Computed values

HSE06+D3 run on Sc2O2ClBr in Pmm2, sheet, 1 layer finished: calculated smallest direct gap = 5.014 eV, hole mass (harmonic mean over directions) = 1.053 m_e